Crystal, System, Method, Remark, O-Hf bond length (min) [Å], Longest O-Hf bond distance [Å], Bond length between surface O and adsorbate Ga [Å]
"OH-terminated m-HfO2(-111) (terminal OH: 2.3 nm⁻², bridging OH: 2.3 nm⁻²)", "surface O atom (bonded to 3 Hf, and to Ga of the adsorbate; 1.7 Å below the adsorbate-free surface's top heavy atom) beside the adsorbed product of the step O-H* + O-Ga(OH)2* → (O)2Ga(OH)* + H2O (earlier: GaMe3 binds at O-H and loses Me as CH4, then H2O replaces the grafted group's Me with OH, releasing CH4 (twice)), adsorbate coverage of 0.76 per nm²", r2SCAN+rVV10, the product may have lower forms, 2.15, 2.20, 2.09